rhombohedral Al7 As4 P3 in R3m, Al(As)^{0} defect (site 2 of 4), 56-atom simulation cell, with respect to the elemental phases; PBEsol (remark: doubtful); ΔEf 3.38 eV
tetragonal ordered Mg0.5Zn0.5Sc in P4/mmm, Zn(Sc)^{0} defect, 32-atom host supercell; r2SCAN+D3(BJ); DOS near EF (about ±0.4 eV) 0.825 states/eV per atom
tetragonal Ga2 Hf2 W1 in P4/mbm, (100)-oriented surface, 13.8-Å-thick slab; r2SCAN+rVV10; work function Φ 4.25 eV
tetragonal C1 N1 Zr4 in I41md, (110)-oriented surface, 5.4-Å-thick slab; HSE06; DOS near EF (about ±0.2 eV) 0.545 states/eV per atom